| Formula | Space group | Case | Theory | Remark | Result |
|---|---|---|---|---|---|
| ordered MgS₀.₂Se₀.₂Te₀.₆ | R3m | +2.4% [11̄00] uniaxial strain, lateral dimensions fixed | TM | - | computed minimum direct energy gap 1.842 eV |
| C₄H₈I₄Sn | P4̄2₁c | +1.5% equibiaxial strain in (110), other strain components zero | HSE06+D3 | - | computed minimum direct energy gap 4.244 eV |
| Al₂S₃Te₂ | C2/m | lattice fixed to that of Ga₂Te₂S₃ | TASK | - | computed minimum direct energy gap 1.550 eV |
| ordered SrTa₀.₅Nb₀.₅NO₂ | P4cc | 5 GPa | r²SCAN+rVV10 | - | computed minimum direct energy gap 1.662 eV |
| BiCsHIn | P3m1 | +2% equibiaxial strain in (0001), other strain components zero | r2SCAN | doubtful: the gap is so narrow that the bands may be crossed or inverted | computed minimum direct energy gap 0.110 eV |
| SrNb2Se6 | P-31m | - | HSE06 | - | computed minimum direct energy gap 1.377 eV; median of the optical transition energies 2.962 eV |
| C₁₀H₁₀Fe | P2₁/c | 2 GPa | evGW0@r²SCAN | - | computed minimum direct energy gap 4.974 eV |
| HfGeO4 | I-4m2 | on the lattice of TiGeO4 | evGW0@r²SCAN | - | computed minimum direct energy gap 7.253 eV |